Simulation summary

[r²SCAN+rVV10] slab model of the monoclinic Hf0.5Zr0.5O2 (-111) surface (P21/c, free-standing, 6 cation layers), Hf and Zr in alternate planes, bare, doped with 1 La for Hf and 1 F for O per 44 Å² cell, dopants in the second cation layer (remark: not checked against measurements): mean CN_eff(La) = 6.7, mean La bond distance = 2.359 Å, average Bader charge of La = 2.15 e, mean count of cations coordinating F = 3, mean F bond distance = 2.260 Å, average Bader charge of F = -0.79 e
[DFT (r2SCAN)] 4H-carborundum, complex of interstitial O and Cl replacing C, 4H polytype, charge +1, Cs symmetry, atom: the defect's O, with 2 Si as neighbours (remark: the structure may be metastable in r2SCAN; may depend on the cell's size and k-points): Einstein frequency along the stiffest axis (all other atoms fixed) = 962 cm-1, ν̃_E (intermediate-stiffness axis, all other atoms fixed) = 486 cm-1, Einstein wavenumber along the softest principal axis (all other atoms fixed) = 313 cm-1
[r²SCAN on HSE06 geometries] InP (indium(III) phosphide), complex of O replacing P and O replacing P, charge +1, spin 1/2, about Cs symmetry, nucleus: In with 1 O at 2.43 Å and 2 P at 2.62 Å, with the most spin (remark: this charge is never the stable one): net unpaired spin inside the atomic Voronoi polyhedron = 0.333 electrons
[r²SCAN molecular dynamics] amorphous SiO2 grafted with 4.1 Si-CH3 per nm², one impact of a neutral 50 eV Ar atom, perpendicular incidence, path missing H (1.2 Å above the top) by 0.98 Å and H (1.4 Å above the top) by 1.54 Å, slab temperature 0 K, depth origin at the host's highest atom, increasing downward (remark: the total energy wasn't well conserved; one trajectory, not a mean; a learned potential made the glass): PE gain (t = 27.8 fs) = 10.77 eV, PE gain (t = 33 fs) = 10.43 eV, PE gain (t = 60.3 fs) = 18.92 eV, PE gain (t = 103.3 fs) = 23.95 eV, PE gain (t = 187.6 fs) = 21.20 eV, PE gain (t = 269.8 fs) = 16.50 eV